Simulation summary

When orthorhombic Tl2CuMnBr5 (Cmc21, no. 36) is calculated with r²SCAN+U+rVV10, the zz component of the Cu electric-field-gradient tensor in its principal axis system is 4.46 ×10²¹ V/m², the η_Q(Cu) is 0.29, the size of the Cu NMR quadrupolar coupling C_Q is 23.7 MHz, the frequency of the uppermost Cu NQR line is 12.0 MHz, the zz component of the Mn electric-field-gradient tensor in its principal axis system is -1.69 ×10²¹ V/m² and the η_Q(Mn) is 0.89. When triclinic Ag2Cr3NbS8 (P1, no. 1) is calculated with DFT-r2SCAN, the electron occupation of the 4d subshell per silver atom is 9.8, the occupied Ag 4d band center relative to the valence band maximum is -3.25 eV, the electron occupation of the 3d subshell per chromium atom is 4.7, the occupied Cr 3d band center relative to the valence band maximum is -2.10 eV, the electron occupation of the 4d subshell per niobium atom is 3.7 and the electron occupation of the 3p subshell per sulfur atom is 4.6. When orthorhombic LaMgAuGa2 (Imm2, no. 44) is calculated with DFT-r2SCAN, the average Bader volume of La is 23.5 Å³, the average Bader volume of Mg is 6.5 Å³, the average Bader volume of Au is 31.0 Å³ and the average Bader volume of Ga is 23.2 Å³. When K2MgO2 (Ibam) is calculated with DFT-r2SCAN, the d_NN(Mg–O) is 1.99 Å and the d_NN(K–O) is 2.63 Å.